Within LAK on r2SCAN geometries, an O vacancy (charge +1; the missing O was bonded to 1 Ga and 2 Zn; nearest metals Ga at 1.6 Å, Zn at 2.0 Å, Zn at 2.4 Å, Ga at 2.7 Å and Ga at 2.7 Å) in a-InGaZnO₄ obtained at a quenching rate of 270 K ps⁻¹ (remark: not checked against measurements; a learned potential made the glass; this form is never the stable one in HSE06) is found to have a standard deviation of the whole ESR pattern from In, Ga and H hyperfine splittings of 81.9 mT, a standard deviation of the whole ESR pattern from In, Ga and H hyperfine splittings (without the nucleus that adds most) of 9.3 mT and a participation ratio of the spin (as a share of a cell of about 170 atoms) of 0.038.